Computed values

Task: estimate the PBEsol result for the (11-20) surface of AgAlSe2 (space group P3m1) (5.6 Å film).
Answer: E_vac − E_CBM 3.99 eV

Q: What does LDA give for a sheet of Bi2SbGaTe6?
A: The E_vac − E_CBM is 5.11 eV.

Q: What does HSE06 give for a LaNiO3(010) slab (space group C2/c, #15) (8.2-Å-thick slab) (remark: doubtful)?
A: The E_vac − E_CBM is 6.26 eV.

Q: What does r2SCAN give for a NaBeP(11-20) slab (space group P-6m2, #187) (3.7-Å-thick slab)?
A: The E_vac − E_CBM is 1.96 eV.

Q: What does HISS+SOC give for the (10-11) surface of CaSnO3 (space group R-3) (9.1 Å film)?
A: The E_vac − E_CBM is 2.00 eV.

Q: What does HSE06 give for a Cs2NaTiF6(110) slab (space group Fm-3m, #225) (6.2-Å-thick slab)?
A: The E_vac − E_CBM is 1.49 eV.

Task: estimate the HSE06 result for the (001) surface of SnO2 (space group Pnma) (11.3 Å film).
Answer: E_vac − E_CBM 6.20 eV
When SnO2 (P42/mnm) is measured, the electron affinity is 4.8 eV.

Q: What does PBEsol give for a (11-20) film of ScCuO2 (about 10 Å thick, with Al for the outermost Sc)?
A: The E_vac − E_CBM is 3.05 eV.

Task: estimate the PBEsol result for a KScSe2(11-20) slab (space group R-3m, #166) (5.9-Å-thick slab).
Answer: E_vac − E_CBM 3.13 eV

Task: estimate the HSE06 result for a Bi3SbTe6(010) slab (space group P21/m, #11) (8.6-Å-thick slab).
Answer: E_vac − E_CBM 3.91 eV

Q: What does SCAN give for a B2NP(110) slab (space group Pmc21, #26) (10.0-Å-thick slab)?
A: The E_vac − E_CBM is 4.10 eV.

Task: estimate the LDA result for a two-dimensional (2D) nanosheet of PtSnMoS6 (space group P312, #149) (3-layer).
Answer: E_vac − E_CBM 5.86 eV